With r²SCAN+rVV10, we obtain for the ligand transfer F* + In(CH3)3 → CH3* + InF(CH3)2, which hands CH3 to a top Al atom (originally bonded to 4 F and 2 O) on amorphous AlOF model (surface area of 1.39 nm² per cell) (remark: not checked against measurements; one site of one small amorphous model; the starting site has a lower form) an adsorption energy of the unreacted molecule (negative = exothermic) of -1.56 eV, a reaction energy ΔE = E(separated products) − E(separated reactants) of 0.97 eV, a final-state energy before desorption, relative to the separated reactants of -0.10 eV and an E$_{des}$ of the gaseous product of 1.07 eV.

With optB88-vdW on rev-vdW-DF2 geometries, we obtain for an ordered monolayer of the alcohol C12H26O (R-OH → RO* + H*, R = dodecyl, H* on a surface anion) on bare (10$\bar{1}$0)-oriented AlN surface (remark: this kind of calculation missed its lab check) a most favourable monolayer density in terms of energy per molecule (of 2.59, 3.24 and 4.32) of 4.32 molecules/nm².

With HISS, we obtain for W on Al's site in alpha-Al2O3 (R-3c) (net spin 1 μB at charge -2 and 0 μB at charge -3) (remark: one charge is never the lowest (negative U); a lower state was found; such values missed their lab check) a Franck–Condon shift d$_{FC}$ in charge state -2, from the geometry of charge state -3 of 1.86 eV and a Franck–Condon shift d$_{FC}$ in charge state -3, from the geometry of charge state -2 of 1.65 eV.

Calculations on a gain peak (mostly the symmetric C-H stretch of CH3 bonded to N) in the infrared difference spectrum (after less before, reacting groups only, field normal to the surface, 20 cm-1 line width) of the step O-HfCl3* + Me2NNH2 → O-HfCl2(NHNMe2)* + HCl (earlier: HfCl4 binds at O-H and loses Cl as HCl) on α-cristobalite SiO$_2$(101) surface with 4.9 single silanol groups per nm² (in-plane cell area of 1.6 nm²) with r²SCAN+rVV10 (remark: such values missed their lab check in r2SCAN+rVV10; the product may have lower forms) yield a band position (harmonic approximation) of 2994 cm^-1.

Calculations on the reaction H2O* + O* → 2 OH* on Si-terminated TaSi2(10-12) precovered with 11.8 O per nm² (in-plane cell area 1.53 nm²) with harmonic transition-state theory on r²SCAN+rVV10//rev-vdW-DF2 (remark: the same calculation in rev-vdW-DF2 missed its lab check on clean surfaces' barriers; the surface itself rearranges; the layer rearranges into a lower form than its reference; the layer has a lower arrangement that the search missed; the barrier may be too low, as DFT didn't follow the whole path) yield a log10 of the forward rate constant in s⁻¹ at 200 °C, per site at unit coverages of 7.1, a log10 of the forward rate constant in s⁻¹ at 300 °C, per site at unit coverages of 8.0, a log10 of the forward rate constant in s⁻¹ at 400 °C, per site at unit coverages of 8.7 and a log10 of the reverse rate constant in s⁻¹ at 300 °C, per site at unit coverages of -6.6.

With r²SCAN molecular dynamics, we obtain for one impact of a neutral 25 eV He atom on fluorinated ($\bar{1}$11) surface of monoclinic HfO$_2$ with 18.3 fluorine atoms per square nanometer (normal incidence, aimed 0.1 Å from the highest Hf atom, on a line passing 0.54 Å from an F 1.8 Å above the top and 0.10 Å from an Hf at the top, slab at 0 K, depths below the host's highest atom, negative above it) (remark: one trajectory, not a mean) a kinetic energy of the impinging particle at a simulation time of 11.7 fs of 17.99 eV, a kinetic energy of the impinging particle at a simulation time of 13.9 fs of 17.92 eV, a kinetic energy of the impinging particle at a simulation time of 22.7 fs of 17.50 eV, a kinetic energy of the impinging particle at a simulation time of 31.9 fs of 16.36 eV, a kinetic energy of the impinging particle at a simulation time of 38.7 fs of 17.58 eV and a kinetic energy of the impinging particle at a simulation time of 47.6 fs of 17.70 eV.

With r²SCAN with HSE06 band edges, we obtain for a Mn$_{\mathrm{i}}$ center in Cu$_2$O (Pn$\bar{3}$m, No. 224) (under the most favourable growth conditions for the dopant, Δμ_Mn = -3.22 eV relative to the elemental phase) (remark: a lower state may be missing; the guest may have taken a host atom's site; not checked against measurements) a formation energy at the VBM for charge state +1 of 3.18 eV and a formation energy with the Fermi level at midgap of 4.19 eV.

Calculations on py adsorbed on a clean nickel (100) surface (py = pyridine) (adsorbed without dissociation, 1.04/nm²) with rev-vdW-DF2 yield a shortest adsorbate–surface N–Ni distance of 1.91 Å.

With r²SCAN, we obtain for a Ga atom (bonded to 4 O; 3.12 Å from the defect) (the lower in shift of 2 such) at an O vacancy holding one H (charge -1; as H on metal; the missing O was bonded to 2 Ga and 1 Zn; nearest metals Ga at 1.6 Å, Ga at 1.6 Å, Zn at 2.3 Å, Ga at 2.9 Å and Ga at 3.1 Å) in non-crystalline Ga-Zn oxide of metal composition Ga:Zn = 5:1 (remark: not checked against measurements; a learned potential made the glass; metals trap two of the electrons; without the cell's charged background, about 0.2 eV higher per unit of positive charge; with the core hole its sign may differ) a Ga 1s XPS binding energy shift (initial-state approximation) referenced to the mean of all Ga sites in the defect-free film of -0.52 eV and an initial-state Ga 1s core-level binding energy shift relative to the same atom in the defect-free structure of -0.12 eV.

With ωB97X-D3(BJ), we obtain for the transition state of the gas-phase abstraction Rh(EtCp)(chd) + H → Rh(cyclo[CH2CHCHCHCHCH])(EtCp) + H2 (doublet path; chd: 1,3-cyclohexadiene) a length of the C-H bond being cleaved of 1.25 Å, a MBO(C–H) for the breaking bond of 0.60, a forming H-H bond distance of 1.05 Å and a Mayer bond index of the incipient H–H bond of 0.36.

Calculations on an O vacancy near the interface of the (001) face of monoclinic HfO$_2$ on amorphous SiO$_2$ (2.2 Å into the amorphous SiO2 from interface 1, total charge 0, reaction: among the atoms of Si-Si + NH3, a step that breaks Si-Si and N-H and forms Hf-O, Hf-N, Hf-O, Si-O and Si-H) with HISS (remark: one path at one site in one model; not checked against measurements) yield a formation energy of the initial state from the neutral site and gas-phase NH$_3$ of -0.30 eV and a final-state energy relative to the isolated neutral site and gas-phase NH$_3$ of -2.88 eV.

Calculations on La solute in RhSi (Pnma, No. 62) (chemical-potential range limited by precipitation of the pure elements or by vacancies forming spontaneously, without other compounds as competing phases) with RPBE on r²SCAN geometries (remark: the same calculation in r2SCAN missed its lab check; may not be converged with the cell's size; this route is in doubt) yield an equilibrium activation energy for diffusion by the Si vacancy mechanism, relative to its most stable site (Rh-rich limit) of 1.33 eV and an equilibrium activation energy Q for diffusion via Si vacancies in the Si-rich limit, measured from its lowest-energy site of 4.10 eV.

Calculations on one V atom on free-standing monolayer 1T-TiS2 with two S vacancies, one in each face and as close as they can be (at its deepest site) with r²SCAN+rVV10 (remark: the spin state depends on the k-mesh; a lower state that displaces an atom of the sheet isn't counted) yield a local magnetic moment on the V atom from Hirshfeld partitioning of 1.68 μ_B and a net spin moment of 5 μ_B.

With r²SCAN+rVV10, we obtain for a single sulfur atom on the (110) face of tungsten a shortest interatomic distance to W at the top of the lowest hopping barrier of 2.34 Å, a h$_{TS}$ of the easiest hop (zero at the clean surface's outermost atom) of 1.90 Å, a Bader charge at the transition state of the lowest-barrier hop of -0.82 e and an abs(m$_s$) of the adatom from Hirshfeld partitioning, saddle point of the lowest-barrier hop of 0.00 μ_B.

Calculations on the gas-phase protolysis Ru(C2H5)Cp(CO)2 + HBr → Ru(C2H5)Br(CO)2 + CpH with transition-state theory with Eckart tunneling on r²SCAN-D4//ωB97X-D3(BJ) (remark: the same calculation in ωB97M-V missed its lab check on rates) yield a base-10 logarithm of the limiting high-pressure rate constant k$_∞$ in cm³ molecule⁻¹ s⁻¹ at 100 °C of -28.0, a base-10 logarithm of the limiting high-pressure rate constant k$_∞$ in cm³ molecule⁻¹ s⁻¹ at 200 °C of -25.0, a base-10 logarithm of the limiting high-pressure rate constant k$_∞$ in cm³ molecule⁻¹ s⁻¹ at 300 °C of -23.0 and a base-10 logarithm of the limiting high-pressure rate constant k$_∞$ in cm³ molecule⁻¹ s⁻¹ at 400 °C of -21.6.

Calculations on the reaction Hf* + 4 F* + 4 CH3OH(g) → Hf vacancy + Hf(OCH3)4(g) + 4 HF(g) at a top Hf atom (originally bonded to 6 F; already out on the surface, 6.3 Å from its lattice site) on F-covered monoclinic HfO$_2$($\bar{1}$11), 18.3 F atoms/nm² (after surface restructuring, in a cell of 1.31 nm²) with RPBE//r²SCAN+rVV10 (remark: r2SCAN+rVV10 missed its lab check on which materials etch; the surface has many rebuilt forms, and lower ones may exist; the surface is metastable, as it has a lower form) yield an overall reaction energy per removed atom of 3.01 eV.